Rb2Si3O7 (space group R-3m); r2SCAN (remark: without LO-TO splitting); highest zone-center phonon 1061 cm-1
Cs3BiBr6 (cesium hexabromobismuthate(III)) (space group P42/m, #84); a fit to the RPA's screening (on r²SCAN's bands); inverse range of the screening 1.16 Å⁻¹
F6LuPbTl (space group F-43m, #216); r2SCAN; density 6.15 g/cm³; energy above competing phases 108 meV/atom; cohesive energy 4.75 eV/atom
CaBe3Zn (space group I4mm); r2SCAN; volume 15 Å³/atom
CsPd5Te2Tl (space group P4/mmm, #123); PBEsol; phonon-limited resistivity at 300 K along the best direction, with spin-orbit coupling 29.67 μΩ cm; ratio of the highest to the lowest resistivity by direction, with spin-orbit coupling 89.23; phonon-limited resistivity at 77 K by Ziman's formula, with spin-orbit coupling 8.98 μΩ cm; rise of the phonon-limited resistivity with temperature at 300 K, with spin-orbit coupling 0.346 % per K; Drude lifetime of the electrons at 300 K, with spin-orbit coupling 12.6 fs; plasma energy in PBEsol, with spin-orbit coupling 2.97 eV
BiKO2 (space group C2/c, #15); HSE06 (remark: without LO-TO splitting); highest zone-center phonon 561 cm-1
CsF4La (space group P4/mmm, #123); PBEsol, harmonic; lowest optical phonon at Γ (negative if imaginary) by PBEsol 67 cm⁻¹; highest phonon at Γ without the LO shift by PBEsol 367 cm⁻¹; lowest phonon among the waves that double the cell (negative if imaginary) by PBEsol 37 cm⁻¹; most imaginary phonon (negative, or 0 if there is none) by PBEsol 0 cm⁻¹; top of the phonon spectrum by PBEsol 409 cm⁻¹; mean phonon frequency by PBEsol 190 cm⁻¹
BaPbF6 (barium hexafluoroplumbate) (space group C2/m, #12); r²SCAN+rVV10; theoretical least direct gap 3.40 eV